Crystal & System & Functional & Remark & Result \\
\hline
interstitial H in amorphous InGaZnO4 & mean over sites, Fermi level at the conduction band minimum, against ½H2 & DD-PBE0 & a learned potential made the glass; not checked against measurements; some of its traps are shallow in r2SCAN, and may ionise in a larger cell & formation energy of the defect in the -1 charge state 0.31 eV \\
PH3 adsorbed on α-cristobalite SiO2(101) with 4.9 Si-CH3 per nm² & coverage 0.61 per nm², intact & RPBE-D3//r2SCAN+rVV10 & not checked against measurements & E_ads (negative for stable adsorption) -0.21 eV \\